Calculations on Sr4Br3ClI4 in P1 with hybrid DFT (HSE06) (remark: doubtful: it includes the strain energy of another functional's geometry) yield an energy of mixing from SrBrI and SrClI in the C2/m structure of 4.509 meV/atom.